DFT results

Within r²SCAN, the (0001) surface plane of ScHfB4 [No. 191] is found to have a surface energy of 3.49 J/m2.